Simulation summary

When a substitutional zirconium impurity at the hafnium site (8-fold site) in hexagonal Hf5Ir3 (P6_3/mcm, No. 193) (site fraction 1/20) is calculated with r2SCAN, the substitution energy is 0.1 eV.
When a substitutional titanium impurity at the scandium site in rhombohedral AlIn2N5Sc2 (R-3m, No. 166) (site fraction 1/8) is calculated with PBEsol, the substitution energy is 1.2 eV.
We ran PET-OMat-S (machine-learned potential) on a substitutional silver impurity at the palladium site (13-fold site) in tetragonal GePd3 (I4/mcm, No. 140) (site fraction 1/24) and found that its substitution energy is 0.7 eV.
We ran PBEsol on a substitutional phosphorus impurity at the oxygen site (2-fold site) in orthorhombic O7SrV3 (Pmmn, No. 59) (site fraction 1/28) and found that its substitution energy is 4.9 eV.
We ran r2SCAN on Zn substituting for Al (next to 6 Al and 6 Ga) in Ga2Al3 (R-3m) (1 in 21) and found that its substitution energy is 0.1 eV.
When a substitutional magnesium impurity at the titanium site (site 1 of 6) in triclinic O9Ti5 (P-1, No. 2) (site fraction 1/10) is calculated with HSE06 (remark: doubtful: it includes the strain energy of another functional's geometry), the substitution energy is 0.2 eV.
We ran rev-vdW-DF2 on a substitutional antimony impurity at the sulfur site (site 4 of 7) in monoclinic NbS7SeW3 (Cm, No. 8) (site fraction 1/14) (remark: doubtful: it includes the strain energy of another functional's geometry) and found that its substitution energy is 2.7 eV.
When Ge substituting for Si (site 1 of 2) in MgCdSi2P4 (I-4) (1 in 8) is calculated with MACE-MPA-0 (machine-learned potential), the substitution energy is 0.5 eV.
When a substitutional scandium impurity at the yttrium site in cubic RhSbY (F-43m, No. 216) (site fraction 1/8) is calculated with rMS-RPBEl (remark: doubtful: it includes the strain energy of another functional's geometry), the substitution energy is 0.0 eV.
We ran AM05 on a substitutional tungsten impurity at the molybdenum site in β-HfMo2O8 (C2/c, No. 15) (site fraction 1/8) (remark: doubtful: it includes the strain energy of another functional's geometry) and found that its substitution energy is -0.6 eV.
We ran HSE06 on In substituting for Si (next to 1 Ge and 3 Si) in Si2GeSn (P2/m) (1 in 16) (remark: doubtful: the cell isn't fully relaxed) and found that its substitution energy is 0.0 eV.
We ran MS1 on Sn substituting for In (site 2 of 2) in Ca9In3O2 (P-3m1) (1 in 6) (remark: doubtful: it includes the strain energy of another functional's geometry) and found that its substitution energy is -0.9 eV.